First-principles data

[PBE0] orthorhombic perovskite rubidium niobate: theoretical lowest direct bandgap = 5.106 eV